Calculated properties

r2SCAN+rVV10 shifted to the HSE06 gap predicts that LuSeI (space group Pmmn) has a lowest photon energy with direct absorption coefficient α_dir ≥ 1 μm⁻¹ of 3.69 eV, a theoretical E_onset − E_g of 0.72 eV, a lowest photon energy with direct absorption coefficient α_dir ≥ 10 μm⁻¹ of 3.85 eV, an absorption coefficient at 589 nm from direct transitions of 0.00 per μm and an ideal solar conversion efficiency of a 0.5 micron thick PV cell without phonon-assisted absorption of 0.7 %.
r2SCAN shifted to the HSE06 gap predicts that KZnNpO₅ (space group C2/c) has a lowest photon energy with direct absorption coefficient α_dir ≥ 1 μm⁻¹ of 3.55 eV, a theoretical E_onset − E_g of 0.67 eV, a lowest photon energy with direct absorption coefficient α_dir ≥ 10 μm⁻¹ of 3.77 eV, an absorption coefficient at 589 nm from direct transitions of 0.00 per μm and an ideal solar conversion efficiency of a 0.5 micron thick PV cell without phonon-assisted absorption of 1.8 %.
r2SCAN+U shifted to the HSE06 gap gives Na₂CaWF₈ (space group Pmmm) a lowest photon energy with direct absorption coefficient α_dir ≥ 1 μm⁻¹ of 4.92 eV, a theoretical E_onset − E_g of 1.63 eV, a lowest photon energy with direct absorption coefficient α_dir ≥ 10 μm⁻¹ of 6.43 eV, an absorption coefficient at 589 nm from direct transitions of 0.00 per μm and an ideal solar conversion efficiency of a 0.5 micron thick PV cell without phonon-assisted absorption of 0.0 %.
r2SCAN shifted to the HSE06 gap predicts that Ba₂UO₂(PO₄)₂ (space group P1̄) has a lowest photon energy with direct absorption coefficient α_dir ≥ 1 μm⁻¹ of 4.24 eV, a theoretical E_onset − E_g of 0.02 eV, a lowest photon energy with direct absorption coefficient α_dir ≥ 10 μm⁻¹ of 4.65 eV, an absorption coefficient at 589 nm from direct transitions of 0.00 per μm and an ideal solar conversion efficiency of a 0.5 micron thick PV cell without phonon-assisted absorption of 0.0 %.
r2SCAN shifted to the HSE06 gap predicts that Be₄MnSe₅ (space group I4̄) has a lowest photon energy with direct absorption coefficient α_dir ≥ 1 μm⁻¹ of 3.82 eV, a theoretical E_onset − E_g of 0.54 eV, a lowest photon energy with direct absorption coefficient α_dir ≥ 10 μm⁻¹ of 4.90 eV, an absorption coefficient at 589 nm from direct transitions of 0.00 per μm and an ideal solar conversion efficiency of a 0.5 micron thick PV cell without phonon-assisted absorption of 0.2 %.
r2SCAN shifted to the HSE06 gap predicts that Na2SrSnS4 (space group R3c) has a lowest photon energy with direct absorption coefficient α_dir ≥ 1 μm⁻¹ of 3.40 eV, a theoretical E_onset − E_g of 0.06 eV, a lowest photon energy with direct absorption coefficient α_dir ≥ 10 μm⁻¹ of 3.92 eV, an absorption coefficient at 589 nm from direct transitions of 0.00 per μm and an ideal solar conversion efficiency of a 0.5 micron thick PV cell without phonon-assisted absorption of 1.6 %.
r2SCAN+rVV10 shifted to the HSE06 gap gives C₁₂H₂₄HgI₂O₆ (space group C2/m) a lowest photon energy with direct absorption coefficient α_dir ≥ 1 μm⁻¹ of 4.33 eV, a theoretical E_onset − E_g of 0.15 eV, a lowest photon energy with direct absorption coefficient α_dir ≥ 10 μm⁻¹ of 4.42 eV, an absorption coefficient at 589 nm from direct transitions of 0.00 per μm and an ideal solar conversion efficiency of a 0.5 micron thick PV cell without phonon-assisted absorption of 0.0 %.
r2SCAN shifted to the HSE06 gap predicts that CaIn2Si2O8 (space group P21/c) has a lowest photon energy with direct absorption coefficient α_dir ≥ 1 μm⁻¹ of 5.42 eV, a theoretical E_onset − E_g of 0.79 eV, a lowest photon energy with direct absorption coefficient α_dir ≥ 10 μm⁻¹ of 5.95 eV, an absorption coefficient at 589 nm from direct transitions of 0.00 per μm and an ideal solar conversion efficiency of a 0.5 micron thick PV cell without phonon-assisted absorption of 0.0 %.